formula & space group & functional & E_form [eV per atom] \\
\hline
CdHgZnTe₃ & P3m1 & PBEsol & -0.3 \\
C₃H₂₀N₄Te₁₀ & Fmm2 & r2SCAN+D3(BJ) & 0.1 \\